A Zn atom (bonded to 4 O; 3.75 Å from the defect) at an O vacancy holding one H (charge -1; as H on metal; the missing O was bonded to 1 In and 2 Zn; nearest metals Zn at 1.8 Å, In at 2.4 Å, Zn at 2.4 Å, In at 3.4 Å and Zn at 3.7 Å) in amorphous oxide of In and Zn in the atomic ratio 1:1 was studied in LAK on r2SCAN geometries (remark: such values missed their lab check; a learned potential made the glass; it may ionize in a larger cell; metals trap two of the electrons, and in HSE06 such forms are almost never as stable as charge +1), where its ⁶⁷Zn quadrupole coupling C_Q (eQV_zz/h) equals 16.3 MHz.
Within HSE06, Ir on Si's site in beta-Si3N4 (space group P63/m) (charge -2, spin 1/2, about C1 symmetry, nucleus: Si with 4 N at 1.63 to 1.77 Å, 3.04 Å from the atom with the most spin) (remark: the ground state is unsure; the isotropic part lacks core polarization) is found to have a ²⁹Si Fermi contact term of -11.7 MHz and an anisotropic ²⁹Si hyperfine constant b (A∥ = a + 2b) of -1.01 MHz.
Within BEEF-vdW on rev-vdW-DF2 geometries, an ordered monolayer of the amine C10H6F17N (R-NH2 → RNH2*, R = 1H,1H,2H,2H-perfluorodecyl) on bare tetragonal SrTiO3(001), TiO2-ended (packing density 2.2 molecules/nm², 2 per supercell) (remark: not checked against measurements) is found to have a per-molecule reaction energy ΔE_r (from the uncoated surface and gaseous reactant, ΔE_r < 0 favorable) of -1.79 eV.
Within r2SCAN+rVV10, HBr-treated bixbyite Y2O3(111) (bare before treatment, 9.3 HBr/nm² adsorbed) (1.94 nm^2 surface supercell) (remark: a rebuilt layer, which a real surface needn't reach; from a provisional projection) is found to have a mean ICOHP for H-O pairs where the added H binds to 1 O of -8.82 eV and a mean ICOBI per H–O bond, added H with 1 O neighbors of 0.72.
Within HSE06, the Ag interstitial in inverse spinel Zn2SnO4 (space group P4_122) (remark: a lower state may be missing; this method missed its lab check) is found to have a lowest stable defect charge state of 0.00 e.
Within HSE06, the complex formed by a Mg atom occupying a Si lattice site and a Mg atom occupying a Si lattice site in 4H-SiC (hexagonal and quasi-cubic Si sites, net spin 2 μB at charge 0 and 3 μB at charge -1, metastable configuration at charge -1) (remark: the spin is unsure; may be a broken-symmetry spin state) is found to have a trap level E_t − E_v (0/1−) of 0.75 eV and a trap depth E_c − E_t (0/1−) of 2.39 eV.
the acid dissociation [Sn(C3H2O4)(H2O)2] ⇌ [Sn(C3H2O4)(OH)]⁻ + H2O + H⁺ in aqueous solution (ligand, in any protonation state: malonate) was studied in ωB97M-V/SMD//B3LYP-D4 with 12 explicit outer waters (remark: this method missed its lab check; the method's mean absolute error on like measurements is 1.6 log units), where its dissociation constant (pKa, 25 °C) equals 6.1 and its standard free energy of reaction (ΔG°_r, 25 °C) equals 34.9 kJ/mol.
Within LAK on r2SCAN geometries, an O atom (bonded to 1 In and 3 Zn; 2.98 Å from the defect) at interstitial H (charge -1; as H on metal; nearest metals Zn at 1.6 Å, Zn at 1.8 Å, Zn at 2.5 Å, In at 2.9 Å and Zn at 3.3 Å) in amorphous oxide of In and Zn in the atomic ratio 1:2 (remark: such values missed their lab check; a learned potential made the glass; usually not the lowest form at this charge; the sign means little, as η is near 1) is found to have a ¹⁷O QCC (C_Q) of -0.60 MHz.
Within HSE06 (relaxed in HSE06), hydrogen interstitial (H_i) in amorphous In-Mg oxide with In:Mg = 5:1 (mean of the values at the individual sites) (remark: a learned potential made the glass; not checked against measurements; the RPA puts such levels lower in energy; some of its traps are shallow in r2SCAN, and may ionise in a larger cell) is found to have a trap depth E_c − E_t (1+/1−) of -1.00 eV and an E_C − ε(+1/-1) after any downhill hop in each charge state of -1.00 eV.
Within r2SCAN, an In atom (with a share of the trapped electrons; neighbours O at 2.23, 2.33, 2.41 and 2.53 Å; nearest metal Ga at 3.05 Å; 3.9 Å from the defect) at interstitial H (charge -1; as a hydroxyl; nearest metals Ga at 2.3 Å, Ga at 2.5 Å, Ga at 2.5 Å, Ga at 2.6 Å and Ga at 2.7 Å) in a-In–Ga–Zn–O with cation ratio In:Ga:Zn = 1:4:1 (remark: not checked against measurements; a learned potential made the glass; it may ionize in a larger cell; metals trap two of the electrons, and in HSE06 such forms are almost never as stable as charge +1; without the cell's charged background, about 0.2 eV higher per unit of positive charge; with the core hole its sign may differ) is found to have an In 1s XPS binding energy shift (initial-state approximation) referenced to the mean of all In sites in the defect-free film of -0.09 eV and an In 1s BE shift (initial state only, same atom, defective minus pristine) of -0.48 eV.
Within rev-vdW-DF2, the reaction Ti(N(CH3)2)4* → Ti(N(CH3)2)3* + N(CH3)2* on Si-terminated C54-TiSi2(111) precovered with 13.2 H per nm² (cell cross-section 1.82 nm^2) (remark: this method missed its lab check on clean surfaces' barriers; the layer has a lower arrangement that the search missed; the surface itself rearranges; counts from the reactant's rearranged layer; the top may be too high, as its layer is in a higher form than the reactant's; the search may have missed a lower arrangement of the layer; may include a further rebuilding of the surface; any barrier to entering the layer is left out) is found to have a transition-state energy relative to the gas-phase reactant of -0.30 eV.
Within r2SCAN with a full core hole, an O atom (neighbours Zn at 1.93 Å (which has 4 O), Zn at 2.04 Å (4 O), Zn at 2.07 Å (4 O), In at 2.18 Å (5 O)) in amorphous In-Zn oxide (In:Zn = 1:5) (defect-free, quenched sample 3, 1 eV broadening, energy scale calibrated to ZnO's measured peak) (remark: not checked against measurements; a learned potential made the glass) is found to have a maximum cross-section σ_max of the 1st of 5 O K-edge absorption peaks of 0.87 Mb, a σ_abs at O K-edge peak 2 of 5 of 0.80 Mb, a peak absorption cross section σ_peak at the oxygen K edge (3rd peak out of 5) of 0.57 Mb, an O K-edge XAS intensity at the top of peak 4 of 5 (as a cross section) of 0.52 Mb and an O K-edge XAS intensity at the top of peak 5 of 5 (as a cross section) of 0.39 Mb.
An In atom (with a share of the trapped electrons; neighbours O at 2.16, 2.22 and 2.25 Å; H at 2.29 Å; nearest metal Zn at 2.95 Å; 1.82 Å from the defect) at an O vacancy holding one H (charge -1; as H on metal; the missing O was bonded to 3 In and 1 Zn; nearest metals In at 1.8 Å, In at 2.2 Å, Zn at 2.2 Å, In at 2.3 Å and Zn at 3.7 Å) in amorphous In-Ga-Zn oxide (In:Ga:Zn = 2:1:2) was studied in LAK on r2SCAN geometries (remark: such values missed their lab check, which had only other elements; a learned potential made the glass; it may ionize in a larger cell; metals trap two of the electrons, and in HSE06 such forms are almost never as stable as charge +1), where its ¹¹⁵In C_Q equals -248 MHz and its quadrupolar asymmetry parameter η_Q equals 0.17.
Within r2SCAN+rVV10, antipolar orthorhombic (Pbca) Hf0.5Zr0.5O2 with Al on 6.25% of the cation sites and Ta on 6.25% of the cation sites (clamped to the polar phase's (001) plane at -2% biaxial strain, in its own lowest orientation, one quasi-random Hf14Zr14Al2Ta2O64 cell) is found to have an effective number of nearest neighbors of Ta of 6.6, a mean Ta bond length of 2.045 angstrom, an effective number of nearest neighbors of O of 3.3 and a mean O bond length of 2.117 angstrom.
Within r2SCAN+rVV10, the band of the Mo-O stretch of O bonded to Ge and Mo (one mode per cell) at the reacting site after the step MoO2Cl2 → MoO2Cl* + Cl* on clean p(2×2)-reconstructed Ge(100) surface with asymmetric dimers (supercell cross-section 1.3 nm²) (remark: the product may have lower forms) is found to have a harmonic vibrational frequency of 697 1/cm.
Within PBEsol on r2SCAN+rVV10 geometries, perovskite KNbO3 ((111) film at 0% biaxial strain, space group Cm, pseudocubic axes a ≤ b ≤ c) (remark: not checked against measurements; functionals give different space groups) is found to have a mean Born effective charge Z*_aa of O of -3.10 e, a mean oxygen dynamical effective charge along the b axis of -3.03 e and an avg. O Born effective charge (BEC, cc component) of -3.03 e.
Within RPBE on rescaled r2SCAN geometries, a freestanding 0.97-nm-diameter nanowire oriented along the [10-10] direction of TaSi2 (space group P6_222) (42 atoms per unit cell, composition Ta14Si28) (remark: this method missed its lab check on elements' work functions; partly reconstructed from the ideal cut) is found to have a Φ of 4.25 eV.
Within HSE06, a Si dangling bond (backed by two Si and one O) with added SH near the interface of HfO2/SiO2 on Si(001) (0.5 Å from the bottom SiO2/Si(001) interface (interface 4), on the Si side) (remark: one site in one model; the site was built around H, so may be tight; a lower structure may be missing; its depth differs with its charge; not checked against measurements) is found to have a passivation reaction energy (negative if exothermic) exchanging atoms with orthorhombic S8 and H2 molecules (Fermi level at mid-gap of Si) of -2.08 eV and an energy of passivation by H2S with elimination of 1/2 H2 (E_F midway between the Si VBM and CBM, negative if exothermic) of -1.66 eV.
one Pb atom on free-standing monolayer 1H-NbS2 with two S vacancies, one in each face and as close as they can be was studied in rev-vdW-DF2 (remark: the same calculation in r2SCAN+rVV10 missed its lab check; a lower state that displaces an atom of the sheet isn't counted), where its binding energy at the most stable site, relative to the free atom (positive = bound) equals 4.04 eV, its relative energy of the deepest site (zero: Pb atom in its bulk) equals -0.89 eV and its most favorable site energy, adatom on the perfect sheet as reference equals 0.10 eV.
The band of the symmetric N-C stretch of CH3 bonded to N (one mode per cell) at the reacting site after the step SiMe3(NMe2) → SiMe3* + NMe2* on W(110) (clean) (supercell cross-section 1.1 nm²) was studied in rev-vdW-DF2 (remark: the product may have lower forms), where its average interatomic distance in the bonds that stretch equals 1.478 angstrom.
Hf(MeCp)2N adsorbed on Hf/N-terminated HfN(100) was studied in optB88-vdW//rev-vdW-DF2 (remark: the same calculation in rev-vdW-DF2 missed its lab check; an adsorbate's ring lies on the surface, and has nearly left its metal), where its formation energy taking Hf(s), CH4(g), NH3(g) and H2(g) as the reference states equals 8.29 eV.
Within r2SCAN-D4/SMD//B3LYP-D4, the H2F3⁻-induced splitting of the Si–N bond of the water-solvated silicon nitride cluster SiH(OH)2-NHSiH3 (extra explicit waters: 3, etchant: 1 M, mechanism: associative) (remark: this method missed its lab check) is found to have a free energy of the pre-reaction complex with respect to the isolated reactants at 25 °C of 8.4 kJ/mol, a ΔG‡(TS1) vs. separated reactants (Si–F formation + H transfer, 25 °C) of 38.2 kJ/mol, a ΔG(INT) vs. separated reactants (adduct, 25 °C) of -18.2 kJ/mol and a ΔG of the product complex vs. separated reactants (25 °C) of -49.9 kJ/mol.
Within PBEsol, wurtzite GaN with Be on 8.33% of the cation sites and Zr on 8.33% of the cation sites (stress-free, one quasi-random Ga40Be4Zr4N48 cell, lowest unconstrained path found for polarization reversal in 48 formula units) (remark: not checked against measurements) is found to have a ΔE_sw (switching barrier) of 96.6 meV per formula unit.
the reaction Ni(CH2CHCH2)(Cp)* → Ni(CH2CHCH)(Cp)* + H* on Ni/Si-terminated NiSi(111) precovered with 1.9 (Cp) per nm² (1.54 nm² cell) was studied in RPBE//rev-vdW-DF2 (remark: the clean surface was searched harder than the layer; the clean surface's cell may differ in width), where its difference in gas-referenced transition-state energy between the covered and clean surfaces (covered − clean) equals -0.16 eV.